First-principles data

ordered Mg0.5Hg0.5S (space group #122) by AM05 => formation energy -0.82 eV per atom
indium gallium phosphide InGa6P7 (space group #119), at the lattice parameters of InGa6As7 by DFT-r2SCAN => mean nearest-neighbour (NN) spacing 2.471 angstrom, mean distance between the phosphorus site and the 4 closest atoms 2.482 angstrom
Mg2CuAlSe4 (space group I-42m), -3% biaxial strain in the (100) plane by DFT-HSE06 => frequency of the lowest Γ-point optical mode (negative values denote imaginary frequencies) 62.69 cm-1
barium strontium lead sulfide Ba3SrPb2S8 (space group #5) by rev-vdW-DF2 => formation energy -1.43 eV per atom
GeSb2Se4 (space group #166), external pressure of 1.5 GPa by HISS+SOC => calculated lowest direct band-gap energy E_dir 0.238 eV
Sn2S2SeTe (space group #156) by r2SCAN+rVV10 => formation energy -0.40 eV per atom
rubidium magnesium indium chloride RbMgInCl6 (space group #149) by DFT-PBEsol => frequency of the lowest Γ-point optical mode (negative values denote imaginary frequencies) 56.42 cm-1, mean clamped-ion dielectric constant 2.711, long-wavelength refractive index n∞ averaged over polarisation directions 1.647, extraordinary minus ordinary refractive index -0.101
Sr2Fe2OS2Br2 (space group #139) by PBEsol+SOC => DOS within ~0.2 eV of EF 0.506 states/eV per atom, maximum atom-resolved spin moment 3.402 Bohr magnetons, maximum on-site orbital magnetic moment (absolute value) 0.058 Bohr magnetons
Mg2SnGeN4 (space group #31), [100] axis strained uniaxially by -1% by PET-OMat-S+D3(BJ) (machine-learned potential) => E_strained − E_unstrained 0.925 meV/atom, σ (uniaxial, tension positive) -2.333 GPa
calcium nitride Ca3N2 (space group #194) by DFT-PBEsol => frequency of the lowest Γ-point optical mode (negative values denote imaginary frequencies) 84.51 cm-1, mean clamped-ion dielectric constant 5.898, long-wavelength refractive index n∞ averaged over polarisation directions 2.429
magnesium gallium nitride Mg6Ga2N (space group #225) by MS2 => DOS within ~0.2 eV of EF 0.428 states/eV per atom
CePdBi intermetallic (space group #194), at the lattice parameters of CePdSb by HISS => DOS within ~0.2 eV of EF 0.207 states/eV per atom, spin polarization near EF 62.23 %, maximum atom-resolved spin moment 1.015 Bohr magnetons